Simulation summary

Zr₃RhS (Cmcm) / DFT-r2SCAN / minimum zirconium–sulfur bond distance d_min 2.52 angstrom / minimum zirconium–rhodium bond distance d_min 2.69 angstrom
MgFePt₂ (P4/mmm) / DFT-r2SCAN / interband ε2 at 3 eV 15 / interband ε2 at 5 eV 5.9